Computed values

tetragonal Hf4Pd [I4/mmm, no. 139] was studied in MACE-MPA-0 (machine-learned potential), where its min. optical phonon freq. at Γ (imag. as negative) equals 59.71 1/cm.

Within PET-OMat-S (machine-learned potential), HfZr5N5 [C2/m] is found to have a min. optical phonon freq. at Γ (imag. as negative) of 134.1 1/cm.

Within r2SCAN, trigonal FeCo3 [P-3m1, no. 164] (remark: doubtful) is found to have a min. optical phonon freq. at Γ (imag. as negative) of -118.3 1/cm.

tetragonal Zr2AuAg [P4/mmm, no. 123] was studied in EAM (force field), where its min. optical phonon freq. at Γ (imag. as negative) equals 63.24 1/cm.

Within PET-MAD-S 1.6 (machine-learned potential), RuPtZnAl [F-43m] is found to have a min. optical phonon freq. at Γ (imag. as negative) of 168.4 1/cm.

Within PBEsol, orthorhombic BaAg2HfSe4 [I222, no. 23] is found to have a min. optical phonon freq. at Γ (imag. as negative) of 22.50 1/cm.

BaPdInSn2 [I4mm] was studied in PBEsol, where its min. optical phonon freq. at Γ (imag. as negative) equals 52.37 1/cm.

Within PBEsol, hexagonal HfAgZn [P-62m, no. 189] is found to have a min. optical phonon freq. at Γ (imag. as negative) of 60.73 1/cm.

RbScTe2 [P63/mmc] was studied in PBEsol, where its min. optical phonon freq. at Γ (imag. as negative) equals 32.12 1/cm.

Within PBEsol, tetragonal LaRh4In6 [I-42m, no. 121] is found to have a min. optical phonon freq. at Γ (imag. as negative) of 37.92 1/cm.

monoclinic La6Ru2Zn [C2/m, no. 12] was studied in MACE-MPA-0 (machine-learned potential), where its min. optical phonon freq. at Γ (imag. as negative) equals 18.82 1/cm.

orthorhombic YMoN3 [Pmc21, no. 26] was studied in SevenNet-l3i5 (machine-learned potential), where its min. optical phonon freq. at Γ (imag. as negative) equals 70.16 1/cm.

monoclinic Ga6P5Sb [Cm, no. 8] was studied in PBEsol, where its min. optical phonon freq. at Γ (imag. as negative) equals 59.27 1/cm.

tetragonal La3Zn2Al [P4/mmm, no. 123] was studied in PET-OMat-S (machine-learned potential), where its min. optical phonon freq. at Γ (imag. as negative) equals 62.11 1/cm.

tetragonal Sc4ZrAg [P4/mmm, no. 123] was studied in PBEsol, where its min. optical phonon freq. at Γ (imag. as negative) equals 63.26 1/cm.

VSnS4 [Imma] was studied in MACE-MPA-0 (machine-learned potential), where its min. optical phonon freq. at Γ (imag. as negative) equals -60.66 1/cm.

orthorhombic RbAuS2 [Cmcm, no. 63] was studied in PBEsol, where its min. optical phonon freq. at Γ (imag. as negative) equals 17.47 1/cm, its mean electronic dielectric constant ε∞ equals 4.609 and its mean long-wavelength refractive index equals 2.147.

ScAgZn2 [F-43m] was studied in PBEsol, where its min. optical phonon freq. at Γ (imag. as negative) equals 120.6 1/cm.

Within EAM (force field), monoclinic Co5Ni2 [C2/m, no. 12] is found to have a min. optical phonon freq. at Γ (imag. as negative) of 147.3 1/cm.

Mg4Rh3Cu [I4/mmm] was studied in PBEsol, where its min. optical phonon freq. at Γ (imag. as negative) equals 95.16 1/cm.

tetragonal Sc4AgZn [P4/mmm, no. 123] was studied in PET-OMat-S (machine-learned potential), where its min. optical phonon freq. at Γ (imag. as negative) equals 73.63 1/cm.

Within EAM (force field), monoclinic Fe2PtNi4 [Cm, no. 8] is found to have a min. optical phonon freq. at Γ (imag. as negative) of 83.13 1/cm.

Within PBEsol, trigonal Ga4NP2Sb [P3m1, no. 156] is found to have a min. optical phonon freq. at Γ (imag. as negative) of 42.02 1/cm.

W2RuPt [I4/mmm] was studied in PET-OMat-S (machine-learned potential), where its min. optical phonon freq. at Γ (imag. as negative) equals 122.7 1/cm.

CoAuSn4 [R-3m] was studied in PBEsol, where its min. optical phonon freq. at Γ (imag. as negative) equals 58.34 1/cm.

Within PBEsol, VMo4 [C2/m] is found to have a min. optical phonon freq. at Γ (imag. as negative) of 167.0 1/cm.

Within PET-OMAD-S (machine-learned potential), KInS [Cmcm] is found to have a min. optical phonon freq. at Γ (imag. as negative) of 46.09 1/cm.

Within PBEsol, tetragonal CaCu2GeSe4 [I-42m, no. 121] is found to have a min. optical phonon freq. at Γ (imag. as negative) of 24.14 1/cm.

tetragonal ZrBi [P4/nmm, no. 129] was studied in PBEsol, where its min. optical phonon freq. at Γ (imag. as negative) equals 65.21 1/cm.

Within SevenNet-0 (machine-learned potential), orthorhombic HfSnGe2O8 [Cmmm, no. 65] is found to have a min. optical phonon freq. at Γ (imag. as negative) of 97.69 1/cm.

Within PBEsol, Ca3InGa [Cmcm] is found to have a min. optical phonon freq. at Γ (imag. as negative) of 43.32 1/cm.

Within PET-MAD-S 1.6 (machine-learned potential), orthorhombic Ti3B3N [Cmcm, no. 63] is found to have a min. optical phonon freq. at Γ (imag. as negative) of 137.7 1/cm.